## polar o-ZrO2 co-doped on the cation sublattice with Sr (6.25%) and Mo (6.25%), stress-free, single Zr28Sr2Mo2O64 special quasirandom structure, collective polarization reversal through the Pbcm intermediate with oxygen crossing the cation planes
HSE06 on r²SCAN+rVV10 geometries results
calculated band gap E_g (at the transition state): 3.2 eV

## the reaction AlH2I* → AlH2* + I* on Al/Cu-terminated θ-CuAl2(101)
rev-vdW-DF2 results
remark: the saddle has no imaginary mode on a rigid slab
TS Al···I distance (bond cleavage): 3.58 angstrom
net charge on the adsorbate at the saddle point (Bader partitioning): -0.26 e
ΔZPE‡ (forward): -0.03 eV

## 4H-SiC (P63mc), O on C's site next to S on C's site, 4H polytype, charge +2, on the C site with 4 Si at 1.89 Å, atom: Si with 2 C at 1.87 to 1.88 Å, 1 O at 1.95 Å, 1 Si at 2.41 Å and 1 S at 2.46 Å, 2.0 Å from the defect
PBEsol ΔSCF on r²SCAN geometries results
remark: such values missed their lab check; the frozen core may make Si's shifts 10 to 20% too large
Si 2p core-level shift relative to the same site in the perfect crystal: 1.21 eV
Si 2p BE shift referenced to the mean over Si sites in the pristine host: 1.23 eV

## Pt(111)/w-AlN(0001)/Pt(111) capacitor in short circuit, 8 cation planes thick, fcc Pt strained to fit the film, single domain, with 1/3 O added for each outermost cation at its top interface, polarized toward the top interface, at the interface that the polarization points toward
r²SCAN+rVV10 results
remark: not checked against measurements; an electrode reconstructed; an interface reacted
areal density of N(film)–Pt(electrode) contacts: 12.0 per nm²
min. contact length (film N to electrode Pt): 1.95 angstrom
mean contact distance d(N_film–Pt_electrode): 1.99 angstrom
areal density of Al(film)–Pt(electrode) contacts: 20.0 per nm²
min. contact length (film Al to electrode Pt): 2.43 angstrom
mean contact distance d(Al_film–Pt_electrode): 2.65 angstrom

## conversion of adsorbed HCHO to adsorbed HCO plus adsorbed hydrogen on Rh(111) covered beforehand by 1.3 hfac per nm², 1.57 nm² cell, hfac: hexafluoroacetylacetonate
harmonic transition-state theory on optB88-vdW//rev-vdW-DF2 results
remark: the same calculation in rev-vdW-DF2 missed its lab check on clean surfaces' barriers; any barrier to entering the layer is left out
log10 of the reactive uptake coefficient at 300 °C, excluding site blocking by the layer: 0.0

## TiO2 (anatase, (101) surface, no adsorbates), ordered monolayer of the carboxylic acid C7HF5O2 (R-COOH → RCOO* + H*, R = pentafluorophenyl, H* on a surface anion), 2.58 molecules/nm², 1 per cell
rev-vdW-DF2 results
remark: not checked against measurements
energy of reaction per attached molecule starting from the unfunctionalised substrate and the gas (negative if downhill): -1.72 eV
area-normalized reaction energy with respect to the uncoated substrate and the vapor (negative values favorable): -4.4 eV/nm²

## (001) silicon with a SiO2 overlayer, Si dangling bond (backed by three Si, a centre of the Pb family) near the interface, 0.9 Å into the Si from interface 1, total charge -1, reaction: Si-H + H in a bond of the channel → bare Si + H2
r²SCAN results
remark: one path at one site in one model; the bonds that change differ from those named; the same calculation in HSE06 missed its lab check
energy of the transition state relative to the neutral dangling bond alone, H2 in the gas and an electron at the conduction edge of Si: 0.50 eV
energy of the final state relative to the neutral dangling bond alone, H2 in the gas and an electron at the conduction edge of Si: -0.01 eV

## zinc-blende CdTe (F-43m), Pd on Cd's site, net spin 3 μB at charge +1 and 2 μB at charge 0
DD-r²SCAN + one-dimensional multiphonon theory with HSE06 coupling results
remark: from an extrapolated curve; near or past the s-wave limit, so it only shows fast capture; such values missed their lab check badly, and real capture can be far faster
σ_p(T = 300 K) for direct multiphonon capture of a hole at a defect of charge 0: 6.6e-14 cm²

## cubic Pt (Fm-3m), sulfur replacing platinum at the intrinsic stacking fault on the (111) plane
PBEsol on r²SCAN geometries results
remark: not checked against measurements; a lower structure may be missing
segregation energy at the site closest to the fault plane (negative = bound): -0.193 eV

## cubic GaAs, complex of magnesium incorporated on the gallium sublattice and a gallium-on-arsenic antisite defect, most favourable atomic arrangement for each defect charge
HSE results
relaxation volume in charge state -1 with the Fermi level at the valence band maximum: 12.3 Å3
V_rel (q = -1, E_F = CBM): -6.4 Å3
biaxial strain coefficient of the formation energy ((001) plane, tensile strain positive) in charge state -1, Fermi energy at the valence-band maximum: -64 meV/%
dE_f/dε for uniaxial stress ∥ [110] (ε > 0 in tension, q = -1, E_F = E_VBM, min. over orientations): -68 meV/%
upper limit over orientations of the formation energy vs. tensile strain slope, uniaxial stress along [110], charge -1, Fermi energy at the valence band edge: 5 meV/%

## Ru(0001)-(2×2) with 0.25 ML of O in hcp sites, surface Ru atom (bonded to H and 9 Ru, and to Si of the adsorbate; 1.2 Å below the adsorbate-free surface's top heavy atom) beside intact adsorbed SiH2, adsorbed at an areal density of 0.99/nm²
r²SCAN on r²SCAN+rVV10 geometries results
remark: a bond of the surface opens
atoms-in-molecules (AIM) charge on Ru in the ground state: -0.03 e
Bader charge of Ru with the core hole (hole charge included): -0.32 e

## perovskite SrZrO3:Bi,Na (1 Bi_Sr + 1 Na_Sr per 8 f.u.), lowest-energy configuration found, zero stress, space group Pm, pseudocubic axes a ≤ b ≤ c, single-domain response at 0 K and constant strain
DFT-LDA results
remark: the same calculation in r2SCAN+rVV10 missed its lab check; a very soft mode makes the permittivity uncertain along one axis; functionals give different space groups; the cell is polar, so this may be a frozen ferroelectric's response
smallest principal value of the zero-frequency dielectric tensor: 37.5
intermediate principal static dielectric constant: 50.2
largest principal zero-frequency dielectric constant: 61.3

## zinc-blende GeSi (F-43m), Fe on Si's site, ordered model, charge -2, 4 unpaired electrons, no free-carrier scattering, 1e20 defects/cm³
HSE06 (partly with r²SCAN force constants) + T-matrix and Boltzmann transport results
remark: the same calculation in r2SCAN missed its lab check on dopants that give free carriers; leaves out scattering by the defect's spin or reorientation; the real, disordered material conducts heat much less well
mode-averaged phonon-defect scattering rate at 0.5 THz with only the interatomic force constants (IFCs) perturbed: 0.039 ns⁻¹
mode-averaged phonon-defect scattering rate at 1 THz with only the interatomic force constants (IFCs) perturbed: 0.70 ns⁻¹
mode-averaged phonon-defect scattering rate at 1.5 THz with only the interatomic force constants (IFCs) perturbed: 4.8 ns⁻¹
mode-averaged phonon-defect scattering rate at 2 THz with only the interatomic force constants (IFCs) perturbed: 45 ns⁻¹
mode-averaged phonon-defect scattering rate at 3 THz with only the interatomic force constants (IFCs) perturbed: 120 ns⁻¹
mode-averaged phonon-defect scattering rate at 4 THz with only the interatomic force constants (IFCs) perturbed: 71 ns⁻¹

## monoclinic HfO2, complex of silicon incorporated on the hafnium sublattice and lanthanum incorporated on the hafnium sublattice, charge -1, C1 symmetry, local vibrational mode: the highest of 3, mainly a stretch of O-Si
r²SCAN results
remark: its lab check passed, but had no case like this; the structure may be metastable in r2SCAN
harmonic vibrational frequency shift on substituting ³⁰Si for the defect's ²⁸Si: -5.0 1/cm
¹⁶O → ¹⁸O isotope shift of the harmonic frequency for an O atom 1.63 Å from the defect Si atom: -39.4 1/cm

## amorphous indium zinc oxide with an atomic In:Zn ratio of 1:2, O atom (neighbours In at 2.07 Å (which has 5 O), In at 2.16 Å (5 O), In at 2.19 Å (6 O)), quenched structure 6, no defects, broadening of 1 eV, energy axis shifted so the ZnO peak matches experiment
LAK with a full core hole on r²SCAN geometries results
remark: not checked against measurements; a learned potential made the glass
O K-edge XAS peak cross-section (1st of 2 peaks): 0.93 Mb
maximum cross-section σ_max of O K-edge absorption peak 2 of 2: 0.83 Mb

## amorphous In-Ga oxide (In:Ga = 3:1), In atom (bonded to 5 O; to 6 O without the defect; 3.49 Å from the defect) at an O vacancy (charge +2; the missing O was bonded to 2 In and 2 Ga; nearest metals Ga at 2.3 Å, In at 2.3 Å, Ga at 2.4 Å, In at 2.6 Å and Ga at 3.4 Å)
HSE06 on r²SCAN geometries results
remark: such values missed their lab check, which had only other elements; a learned potential made the glass; includes a lasting rearrangement of the glass
C_Q (e²qQ/h) of ¹¹⁵In: 222 MHz

## wurtzite AlN (P63mc), chromium incorporated on the aluminum sublattice, charge -2, spin 5/2, about C3v symmetry, nucleus: Al with 4 N at 1.82 to 1.91 Å, 3.16 Å from the atom with the most spin, mean of 3 alike
PBEsol on HSE06 geometries results
²⁷Al quadrupolar coupling constant: -5.43 MHz
atomic spin population (Voronoi partitioning): 0.015 electrons

## cubic W (Im-3m), Sb substituting for W at a ⟨100⟩ edge dislocation, b = ⟨100⟩, line direction ⟨011⟩, slip plane (011), defect spacing of 8.9 Å along the line
GGA-PBEsol results
bulk value of the shortest Sb bond length: 2.79 angstrom
net charge on the antimony atom from Löwdin population analysis, in the bulk: 0.12 e

## bilayer of α-In2Se3-type Al2Se3 (fourfold side up) on α-In2Se3-type Al2Se3 (fourfold side down) in AbBcA BcAaB stacking, site letters run upward through the stack, cations lowercase and anions uppercase
optB86b-vdW results
remark: not checked against measurements
rigid-layer shear mode frequency: 14.9 1/cm
rigid-layer breathing mode frequency: 26.2 1/cm

## amorphous In-Ga oxide (In:Ga = 1:5), O atom (bonded to 1 In and 2 Ga at 1.80 to 2.18 Å) (the 3rd highest in coupling of 3 such), defect-free, quenched sample 4
r²SCAN results
remark: such values missed their lab check; a learned potential made the glass
¹⁷O C_Q: 4.81 MHz
EFG tensor asymmetry: 0.47

## a free-standing (010) film of 2 cation layers cut from polar orthorhombic (Pca21) ZrO2, polar axis c, with 2 × (O replaced by 2 F) on each face per 27 Å² cell
PBEsol on r²SCAN+rVV10 geometries results
remark: not checked against measurements; it may have no barrier to the lower form; only metastable
E_surf (mean of both faces, relative to the crystal and free HF and H2O at 0 K): -0.9 J m⁻²
excess energy over the bulk monoclinic (P21/c) polymorph and free HF and H2O molecules at 0 K: -687.2 meV per cation

## tetragonal TiAlN2 (I41/amd), chromium interstitial defect, ordered alloy
optB86b-vdW on r²SCAN geometries results
remark: not checked against measurements
solution energy of Cr relative to bulk Cr: 8.05 eV

## beta-Ga2O3, strontium incorporated on the gallium sublattice, charge 0, spin 1/2, on the Ga site with 6 O at a mean 2.00 Å, about C1 symmetry, nucleus: Ga with 6 O at 1.93 to 2.06 Å, 4.1 Å from the atom with the most spin
DD-PBE0 on HSE06 geometries results
remark: a lower, rearranged state exists
⁶⁹Ga quadrupolar coupling constant C_Q: 18.1 MHz
atomic spin population (Voronoi partitioning): 0.001 electrons

## Ge–Ge bond rupture on OH⁻ attack in aqueous medium (germanium represented by the cluster Ge(OH)F2–GeH3), with 3 extra explicit water molecules and 1 M etchant, via an associative route
ωB97M-V/C-PCM//B3LYP-D4 results
remark: this method missed its lab check
ΔG of the product complex vs. separated reactants (25 °C): -75.7 kJ mol⁻¹